Ag (Fm-3m), in tension along [211], other stresses relaxed by r²SCAN -> spacing of the Ag-Ag neighbours stretched most by the load at 0% strain in tension 2.903 Å, spacing of the Ag-Ag neighbours stretched most by the load at 1% strain in tension 2.922 Å, spacing of the Ag-Ag neighbours stretched most by the load at 2.5% strain in tension 2.950 Å, spacing of the Ag-Ag neighbours stretched most by the load at 5% strain in tension 3.001 Å, spacing of the Ag-Ag neighbours stretched most by the load at 7.5% strain in tension 3.053 Å